Task: estimate the RPBE on r2SCAN+rVV10 geometries result for a shorted capacitor of wurtzite Al0.67Sc0.33N (0001) between Pt(111) electrodes (8 cation planes thick, ordered alloy with zigzag chains of the rarer cation, fcc Pt strained to fit the film, abrupt single-domain model, with Ta in place of the metal of the electrode's first plane at its top interface, polarized away from the top interface) (remark: not checked against measurements; an electrode reconstructed).
Answer: shift of the top interface's electron barrier from the unmodified interface's -0.98 eV